Computed values

ε-InSe (P-6m2), -1% biaxial strain in the (0001) plane by PBE+D3(BJ) => elastic strain energy 1.747 meV/atom, avg. in-plane stress (+ = tension) -0.804 GPa
zinc monoxide (ZnO) (F$\bar{4}$3m, no. 216) by HSE06@PBE => computed E$_{gap}$ 2.44 eV [measured: band gap = 3.27 eV (zinc blende)]
SnMgGe2N4 (Cm) by r²SCAN => average electron effective mass 0.61 m0
Hf2ZrSiO8 (I-4m2), +1.5% biaxial strain in the (001) plane, other dimensions held by vdW-DF-cx => hole conductivity effective mass (directional harmonic mean) 3.879 m0